DFT results

CaBePH (P3m1, no. 156) by r2SCAN0 → calculated E_gap 2.72 eV
Cs2BiOF5 (I4mm, no. 107) by DFT-PBEsol → calculated E_gap 1.85 eV
K2LaTlI6 (R3), on the lattice of K2YTlI6 by DFT (r2SCAN) → lowest ω_opt(Γ) (< 0 if imaginary) 23.88 1/cm, mean electronic dielectric constant ε∞ 3.536, zero-frequency electronic refractive index (directional average) 1.881, birefringence Δn (ne − no) 0.002
Sr2Cr2OSe2F2 (I4/mmm), at 12 GPa by DFT (r2SCAN) → cell parameter a 4.041 Å, lattice parameter c 16.93 Å, density ρ 5.898 g/cm^3, mean NN distance 2.336 Å
LuRu2P2 (I4/mmm, no. 139) by SevenNet-0 (machine-learned potential) → G_Hill 29.21 GPa, Young's modulus (Voigt–Reuss–Hill average) 82.40 GPa, elastic modulus C11 225.3 GPa, elastic modulus C12 131.8 GPa, elastic modulus C13 110.7 GPa, elastic modulus C33 226.9 GPa
In3GaAl2P2As4 (P1, no. 1) by DFT-PBEsol → empirically estimated Vickers hardness 5.285 GPa, vL (polycrystal) 4.917 km/s, transverse elastic wave velocity in the polycrystal 2.727 km/s, Debye temperature derived from elastic moduli 311.8 K
HfZr2MoN4 (P2/m, no. 10) by PET-OMat-S (machine-learned potential) → lowest ω_opt(Γ) (< 0 if imaginary) -109.0 1/cm
Cu2SnSiO6 (Pmm2, no. 25) by HSE06+D3(BJ) (remark: not the ground state) → calculated E_gap 2.73 eV
CoGaSn (F-43m) by DFT (LDA) → elastic modulus C44 48.41 GPa, ν_VRH 0.337, vL (polycrystal) 4.850 km/s, transverse elastic wave velocity in the polycrystal 2.407 km/s, Debye temperature derived from elastic moduli 317.6 K
InGaPSb (R3m, no. 160), uniaxial strain ε = +2.4% along [0001] by PET-OMat-S (machine-learned potential) → lowest ω_opt(Γ) (< 0 if imaginary) 32.43 1/cm
In4Sb3P (Cm) by PET-MAD-S 1.6 (machine-learned potential) → formation energy -0.22 eV per atom
W4TiC5 (Amm2, no. 38) by r2SCAN+SOC → formation energy -0.17 eV per atom
MgBe2Se3 (Cc, no. 9) by r2SCAN+D4 → CBM effective mass 0.38 m_0
Sr3CaMg2Se6 (C2) by DFT (r2SCAN) → mean electronic dielectric constant ε∞ 5.189, zero-frequency electronic refractive index (directional average) 2.278
Ba4CaSe5 (R-3m, no. 166) by PBEsol+D3(BJ) → calculated direct gap Eg,dir 2.081 eV
CsKTe (P4_2/mmc, no. 131) by hybrid DFT (HSE06) → calculated E_gap 2.37 eV